DFT results

A sheet of HfNbSeSTe2 (+4.8% uniaxial strain in its plane, at right angles to a shortest lattice vector, other dimensions held) was studied in PBEsol, where its ⟨dNN⟩ equals 2.641 Å, its vertical distance between the top and bottom atoms equals 3.777 Å, its minimum distance from Hf to its nearest neighbors equals 2.550 Å and its longest Hf–neighbour distance in the first coordination sphere equals 2.850 Å. Within PBE, Co2AlSi2 (space group P-3m1) (+1.12% shear strain between [11-20] and [0001]) is found to have a ⟨dNN⟩ of 2.290 Å, a minimum distance from Al to its nearest neighbors of 2.388 Å and a longest Al–neighbour distance in the first coordination sphere of 2.392 Å. PbSn (space group R-3m) (+3% biaxial strain in the (10-10) plane, other dimensions held) was studied in PBE, where its ⟨dNN⟩ equals 3.500 Å, its minimum distance from Sn to its nearest neighbors equals 3.500 Å and its longest Sn–neighbour distance in the first coordination sphere equals 3.607 Å. Within PBEsol, Ag2CuSn (space group Pmm2) (+2% uniaxial strain along [010], other dimensions held) is found to have a ⟨dNN⟩ of 2.830 Å, a minimum distance from Cu to its nearest neighbors of 2.825 Å and a longest Cu–neighbour distance in the first coordination sphere of 3.010 Å. Within PBE+D3(BJ), In4S3Te3 (space group Cm) (-3% biaxial strain in the (100) plane, other dimensions held) is found to have a ⟨dNN⟩ of 2.602 Å, a minimum distance from S to its nearest neighbors of 2.450 Å and a longest S–neighbour distance in the first coordination sphere of 2.681 Å. Within PBEsol, In1 Sn1 (space group Imma) (remark: doubtful) is found to have a ⟨dNN⟩ of 3.303 Å and a b of 9.446 Å. Within PBE, ordered Si0.125Ge0.875 (space group Pmm2) (sheared by +2.25% between the [100] and [010] axes) is found to have a ⟨dNN⟩ of 2.465 Å, a minimum distance from Si to its nearest neighbors of 2.439 Å and a longest Si–neighbour distance in the first coordination sphere of 2.451 Å. ordered Cs0.5Rb0.5PbI3 (space group P4/mmm) (at the lattice parameters of CsRbPb2Br6) was studied in PBEsol, where its ⟨dNN⟩ equals 3.170 Å and its average of the 2 shortest interatomic distances from the I site equals 2.931 Å. Within PBE+D3(BJ), Br1 P1 W1 (space group P-6m2) (at the lattice parameters of WPI) is found to have a ⟨dNN⟩ of 2.560 Å and an average of the 3 shortest interatomic distances from the Br site of 2.672 Å. Within PBE+D3(BJ), AgGaSSe (space group Pm) (-2.25% biaxial strain in the (010) plane, other dimensions held) (remark: doubtful) is found to have a ⟨dNN⟩ of 2.500 Å and a longest Ag–neighbour distance in the first coordination sphere of 2.683 Å. Within r2SCAN, Al2 Bi3 Ga1 (space group Imm2) (at the lattice parameters of GaAl2Sb3) is found to have a ⟨dNN⟩ of 2.668 Å and an average of the 4 shortest interatomic distances from the Bi site of 2.671 Å. Within PBEsol, Ca1 Cu1 Gd1 O4 (space group I4mm) (at the lattice parameters of SrGdCuO4) is found to have a ⟨dNN⟩ of 2.058 Å and an average of the 9 shortest interatomic distances from the Ca site of 2.612 Å. Within PBE, Pt1 Sn1 Ti1 (space group F-43m) (at the lattice parameters of TiPtGe) is found to have a ⟨dNN⟩ of 2.592 Å and an average of the 4 shortest interatomic distances from the Sn site of 2.592 Å. Cd3Zn2S3Se2 (space group R3m) (-4.5% uniaxial strain along [1-100], other dimensions held) was studied in PBEsol, where its ⟨dNN⟩ equals 2.389 Å, its minimum distance from Se to its nearest neighbors equals 2.417 Å and its longest Se–neighbour distance in the first coordination sphere equals 2.592 Å. Within PBEsol, B2 Co3 Sc1 (space group P6/mmm) (at the lattice parameters of ErCo3B2) is found to have a ⟨dNN⟩ of 2.185 Å and an average of the 20 shortest interatomic distances from the Sc site of 2.879 Å. NiAs-type CrSb (under uniaxial strain of +2% in the [11-20] direction, other dimensions fixed) was studied in PBE, where its ⟨dNN⟩ equals 2.762 Å, its minimum distance from Cr to its nearest neighbors equals 2.762 Å and its longest Cr–neighbour distance in the first coordination sphere equals 2.941 Å.